1. Bi2(SeO3)2(SeO4) (space group C2/c, no. 15), neutral missing O atom (V_{O}), Wyckoff site 8f, x = 0.09, y = 0.01, z = 0.3, O-rich chemical potential: r2SCAN unrelaxed defect formation energy 1.70 eV, ΔM_tot 0.0 μ_B
2. CaAu1.5Zn0.5 (space group Imma, no. 74), randomly mixed alloy: r2SCAN alloy formation energy relative to the end members -59.8 meV atom⁻¹, ΔH_mix/[x(1 − x)] -0.478 eV per shared site, theoretical density 9.35 g/cm³, excess volume relative to Vegard's law -0.6 %